Simulation summary

Crystal	Symmetry	Case	Theory	Remark	Result
a single Zr adatom on W(211)	-	-	transition-state theory on RPBE with PBEsol's prefactor	the same calculation in r2SCAN+rVV10 missed its lab check on barriers	single-path hopping rate in the second most favorable direction at 25 °C 2.3e-32 s⁻¹; single-path hopping rate in the second most favorable direction at 100 °C 1.8e-23 s⁻¹; single-path hopping rate in the second most favorable direction at 250 °C 2.5e-13 s⁻¹; single-path hopping rate in the second most favorable direction at 400 °C 1.1e-07 s⁻¹
MoOF4 adsorbed on Mo(110) precovered with 14.3 Al per nm²	-	1.12 nm² cell	optB88-vdW//rev-vdW-DF2	the same calculation in rev-vdW-DF2 missed its lab check on clean surfaces; an adsorbed state may be short-lived; it may split as it lands	energy of adsorption (negative = exothermic) -3.57 eV; ΔE_ads relative to the clean surface (positive = weaker adsorption) 0.13 eV
reaction Rh(CH2CHCHCH2)Cp(g) + 9 HCOOH(g) → Rh(s) + 18 CO(g) + 29/2 H2(g)	-	-	ωB97M(2) with measured sublimation enthalpies	the same calculation in ωB97M-V missed its lab check	ΔH_r at 298 K 12.58 eV
MnCl2(10-14) surface	-	reaction Mn(CF3COO)* + Cl* + CF3COOH(g) → Mn(CF3COO)2* + HCl(g) at a top Mn atom (originally bonded to 5 Cl), 1.58 nm² cell	rev-vdW-DF2//r2SCAN+rVV10	not checked against measurements	energy change on ligand uptake 0.19 eV
an O vacancy in amorphous In-Ga-Zn oxide (In:Ga:Zn = 2:1:1)	-	171-atom sample no. 2	DD-PBE0 + transition-state theory with r2SCAN prefactors	a learned potential made the glass; not checked against measurements; corrected for the glass's own relaxation	diffusion activation energy of the defect (charge state +2, 100–400 °C) 1.24 eV; log D_0 (base 10, D_0 in cm²/s) from the Arrhenius relation D = D_0 exp(-E_a/kT), q = +2, 100 to 400 °C -0.5
BN	P63mc	wurtzite structure, in tension along [2-1-10], other stresses relaxed	r2SCAN meta-GGA	not checked against measurements; approximate; only a few wavevectors were tested	critical true stress σ_c (elastic instability occurs first) 85.0 GPa; relative elongation ΔL/L_0 at the first loss of stability 15.3 %
amorphous gallium-zinc oxide (2:1 Ga:Zn)	-	Ga atom (bonded to 4 O at 1.81 to 1.86 Å), defect-free, quenched sample 7	r2SCAN meta-GGA	such values missed their lab check; a learned potential made the glass; the sign means little, as η is near 1	⁷¹Ga quadrupolar coupling constant C_Q 10.5 MHz; quadrupole asymmetry parameter η 1
interstitial O near the monoclinic HfO2(001)/amorphous SiO2 interface	-	5.5 Å into the amorphous SiO2 from interface 1, bonded to 1 O at charge +2, bonded to 2 Si at charge -2, Fermi level at the VBM of monoclinic HfO2, against O2 molecules	r2SCAN meta-GGA	one site in one model; includes a wider rearrangement of the stack; its depth differs with its charge; not checked against measurements	defect formation energy in charge state -1 3.44 eV
monoclinic ZrO2	-	Ru_Zr, charge 0, spin 1, about C1 symmetry, nucleus: Zr with 7 O at 2.05 to 2.26 Å, 3.17 Å from the atom with the most spin	PBEsol on HSE06 geometries	hardly checked against measurements for such a metal; the isotropic part is numerically unsure by about 3 MHz; the isotropic part lacks core polarization	⁹¹Zr isotropic hyperfine coupling constant -12.0 MHz
monolayer MoS2, after adsorbing 5.7 H per nm²	-	1.40 nm² cell	r2SCAN+rVV10	a rebuilt layer, which a real surface needn't reach; its electronic state is in doubt	mean atoms-in-molecules (AIM) charge by Bader partitioning for added H with S coordination number 1 0.05 e; mean H-S bond length for added hydrogen bonded to 1 S 1.363 Å
gaseous SnH2(CO)	-	name: carbonyldihydridotin	CCSD(T)//ωB97X-D3(BJ)	not checked against measurements	EA (adiabatic, anion made up of loosely associated fragments) 0.86 eV; vertical detachment energy of the anion (weakly bound fragments) 1.23 eV
inward diffusion of P at the TiN(100) surface	-	1.4 P atoms/nm², from its most stable site on the surface to that 2.15 to 4.3 Å deep	r2SCAN+rVV10 + harmonic transition-state theory on rescaled rev-vdW-DF2 geometries and vibrations	not checked against measurements; the saddle leads to a state with a displaced host atom	log₁₀ k (T = 200 °C, k in s⁻¹) -92.0; log₁₀ k (T = 300 °C, k in s⁻¹) -73.9; log₁₀ k (T = 400 °C, k in s⁻¹) -61.1
a-In–Ga–Zn–O with cation ratio In:Ga:Zn = 1:4:1	-	O atom (bonded to 2 Ga and 1 Zn; 3.35 Å from the defect) at interstitial H (charge -1; as H on metal; nearest metals Ga at 1.6 Å, Ga at 1.8 Å, Zn at 2.8 Å, Ga at 3.1 Å and In at 3.2 Å)	LAK on r2SCAN geometries	such values missed their lab check; a learned potential made the glass; usually not the lowest form at this charge	¹⁷O NMR quadrupolar coupling parameter C_Q 3.34 MHz
α-Al2O3	R-3c	Ir_i, in its lowest form at each charge	DD-r2SCAN	the same atoms are lower as another defect; not checked against measurements	trace of the relaxation volume tensor for q = +3, E_F at the VBM 19.3 Å³; relaxation volume at charge +3, Fermi level at the bottom of the conduction band 43.4 Å³; linear strain dependence of the formation energy under in-plane biaxial tension on (001), defect charge +3, Fermi level pinned at the valence band edge -24 meV/%; strain derivative of the defect formation energy under uniaxial tension along [100], charge state +3, Fermi level at the VBM -9 meV/%
2H-AlN	-	Li_Al-H_i associate, charge +1, spin 1, about Cs symmetry, nucleus: N with 4 Al at 1.87 to 1.90 Å, 2.91 Å from the atom with the most spin, mean of 2 alike	HSE06 hybrid DFT	the ground state is unsure	¹⁴N isotropic hyperfine coupling constant 1.48 MHz; axial part b of the ¹⁴N hyperfine interaction (A∥ = a_iso + 2b) 1.47 MHz; ¹⁴N quadrupole coupling constant e²qQ/h 0.25 MHz; η 0.37; spin density integrated over the atom's Voronoi cell 0.050 electrons; s-projected spin magnetization within the atom's PAW sphere 0.002 electrons
ordered Mg0.25Zn0.75Se	P-43m	P_Mg, an ordered alloy, with the pure elements as reservoirs	HSE06 hybrid DFT	not checked against measurements	formation energy for E_F in the middle of the band gap 4.71 eV; most stable charge state with the Fermi level at midgap 1 e; defect formation energy of the +3 charge state for E_F at the valence band edge 2.14 eV; defect formation energy of the +2 charge state for E_F at the valence band edge 2.71 eV; defect formation energy of the +1 charge state for E_F at the valence band edge 3.39 eV; defect formation energy of the 0 charge state for E_F at the valence band edge 5.15 eV
the gas-phase dissociation Co(CO)2(NO)(thf) → Co(CO)2(thf) + NO	-	thf: tetrahydrofuran	ωB97M-V//ωB97X-D3(BJ)	not checked against measurements; spin-contaminated	energy required to break the bond at T = 0 K 1.72 eV
the aqueous cleavage of the Si-O bond of Si(CH3)(OH)2-OSiH3 (a cluster model of a low-k organosilicate) by H3PO4	-	2 further explicit waters, etchant at 1 mol/L, associative path	PBE0-D3(BJ)/SMD//B3LYP-D4	this method missed its lab check	ΔG of the reactant complex vs. separated reactants (25 °C) 7.6 kJ mol⁻¹; Gibbs energy of activation Δ‡G for TS1 measured from the isolated reactants (formation of the Si-O bond, 25 °C) 66.6 kJ mol⁻¹; Gibbs free energy of the intermediate (adduct) relative to the separated reactants at 25 °C 58.1 kJ mol⁻¹; ΔG_TS2 (Si-O breaking + 3 H transfers, T = 25 °C, relative to the free reactants) 74.6 kJ mol⁻¹; free energy of the product complex with respect to the isolated reactants at 25 °C 13.5 kJ mol⁻¹
OH-terminated bixbyite Y2O3(111) with a bridging OH density of 3.1 nm⁻²	-	surface Y atom (bonded to 6 O, and to O of the adsorbate; 1.5 Å below the adsorbate-free surface's top heavy atom) beside reacted acetic acid (split into C2H3O2 (on Y) and H (on O)), coverage 0.52 per nm²	r2SCAN+rVV10	other products may be lower	smallest bonded Y–O distance 2.22 Å; maximum Y–O bond length 2.94 Å; surface–adsorbate Y–O bond length 2.62 Å
elementary step CH3OH* + F* → CH3O* + HF* on Ir(100)	-	-	optB88-vdW//rev-vdW-DF2	not checked against measurements	reaction energy relative to isolated adsorbed species, without coadsorbate interactions 0.02 eV
uncovered (110) face of tantalum	-	surface Ta atom (bonded to 10 Ta, and to Si of the adsorbate; level with the adsorbate-free surface's top heavy atom) beside the adsorbed product of the step SiH2Cl* → SiH2* + Cl* (earlier: SiH2Cl2 dissociates at its bond to Cl), coverage 0.81 per nm²	r2SCAN on r2SCAN+rVV10 geometries	the product may have lower forms	Ta Bader charge (ground state) 0.10 e; Bader charge of Ta with the core hole (hole charge included) -0.68 e
GaAs(100)-(2×2), ending in As-S pairs	-	recoil ejection of Ga from the surface, kick along the outward normal to the Ga atom, which has 3 Ga-As and 1 Ga-S bonds to the surface and lies 1.50 Å below the highest atom, 1.28 nm² cell at 0 K, one trajectory after a recoil of 9.38 eV	r2SCAN molecular dynamics	-	potential energy gain after 224.17 fs 6.90 eV
substitutional Cl on the O site in amorphous In-Zn-O (In:Zn = 1:5)	-	at an O site originally bonded to In at 2.04 Å, In at 2.08 Å, In at 2.13 Å	DD-PBE0	a learned potential made the glass; not checked against measurements; one site in one model; the ion has left its site, so it's more like an interstitial near a neutral vacancy	E_CBM - E(-1/+1) -0.15 eV
GaP	F-43m	Ni substituting for Ga at the Ga core of a 90° Shockley partial, Burgers vector 1/6⟨112⟩, line along ⟨110⟩, glide plane (111), core structure: glide set, with the double-period reconstruction, one defect per 15.4 Å of line	r2SCAN meta-GGA	not checked against measurements	Fermi level above the bulk VBM at which the defect at the core changes between charge states +2 and 0 0.56 eV; 0/-1 charge-state transition energy in the bulk crystal, away from the dislocation, referenced to the bulk valence band edge 0.47 eV; -1/-2 charge-state transition energy in the bulk crystal, away from the dislocation, referenced to the bulk valence band edge 1.31 eV
ZnGaInO4	P2/m	Li_Zn-Zn_Ga associate, Ga and Zn ordered in rows, charge +1, spin 3/2, about C1 symmetry, nucleus: O with 1 Ga at 1.91 Å, 1 Li at 1.97 Å and 1 Zn at 2.03 Å, with the most spin	r2SCAN on HSE06 geometries	-	¹⁷O nuclear quadrupole coupling e²Qq/h -11.3 MHz; spin density integrated over the atom's Voronoi cell 0.724 electrons
monoclinic HfO2	P21/c	C on O's site next to Sn on Hf's site, on the O site with 3 Hf neighbours at a mean 2.08 Å, net spin 0 μB at charge +2 and 1 μB at charge +1, in a metastable form at charge +2	HSE06 hybrid DFT	one charge is never the lowest (negative U)	E(+1/+2) - E_VBM 2.30 eV; E_CBM - E(+1/+2) 3.42 eV
initial complex of PtCl2(CO)2 with In(CH3)3 on the gas-phase ligand-exchange pathway to Pt(CH3)Cl(CO)2 + In(CH3)2Cl	-	singlet	ωB97X-D3(BJ)	-	Pt–Cl distance (bond broken in the reaction) 2.30 Å; Mayer bond order of the Pt–Cl bond broken in the reaction 0.69; In–C distance (bond broken in the reaction) 2.17 Å; Mayer bond order of the In–C bond broken in the reaction 0.99; d(Pt–C) for the bond formed by the reaction 3.30 Å; MBO(Pt–C) for the bond formed during the reaction 0.07
amorphous Ta2O5 with 4.7 OH per nm²	-	Si atom (in C3H9Si; bonded to 3 C, and to O of the surface) of reacted SiMe3Cl (split into C3H9Si (on O) and Cl (with no bond to the surface)), coverage 0.79 per nm²	PBEsol ΔSCF on r2SCAN+rVV10 geometries	its lab check passed, but had no case like this; one small patch, and a learned potential made the glass; the surface is metastable, as it has a lower form; other products may be lower	binding energy E_b of the silicon 2p3/2 level with respect to the vacuum level of the surface without adsorbates (calibrated to one measured line) 104.93 eV
Si-I	-	As_Si-S_Si associate, in its lowest form at each charge	HSE06 hybrid DFT	-	min eig(P_ij), elastic dipole tensor, q = +1, E_F − E_VBM = 0 (positive for expansion) -3.5 eV; intermediate principal double-force moment of the defect (elastic dipole, positive = expansive), charge +1, Fermi level at the top of the valence band -3.5 eV; largest principal value of the elastic dipole tensor in charge state +1 with the Fermi level at the VBM (positive for lattice expansion) 13.3 eV
GaP:Ge (F-43m, [Ge] = 1.5×10²¹ cm⁻³, 6.25% of the P sublattice)	-	periodic array of neutral dopants, at the undoped r2SCAN lattice, no spin-orbit coupling	TASK on r2SCAN geometries	not checked against measurements; the mass is rough, as the band is strongly mixed	doped-to-undoped band velocity ratio at the Fermi surface, corrected for supercell band folding 1.02
a-In–Ga–Zn–O with cation ratio In:Ga:Zn = 1:2:1	-	O atom (neighbours Ga at 1.85 Å (which has 4 O), Ga at 1.94 Å (5 O), In at 2.20 Å (6 O)), defect-free, quenched sample 6	HSE06 ΔSCF on r2SCAN geometries	not checked against measurements; a learned potential made the glass	O 1s XPS binding energy shift vs. the mean over O atoms in the defect-free film -0.26 eV
amorphous indium-gallium oxide (1:1 In:Ga)	-	O atom (bonded to 2 In and 1 Ga; 3.37 Å from the defect) at an O vacancy holding one H (charge -1; as H on metal; the missing O was bonded to 2 In and 1 Ga; nearest metals Ga at 1.5 Å, In at 1.8 Å, In at 2.3 Å, Ga at 3.0 Å and Ga at 3.3 Å)	HSE06 on r2SCAN geometries	such values missed their lab check; a learned potential made the glass; it may ionize in a larger cell; metals trap two of the electrons, and in HSE06 such forms are almost never as stable as charge +1; the sign means little, as η is near 1	¹⁷O NMR quadrupolar coupling parameter C_Q -3.21 MHz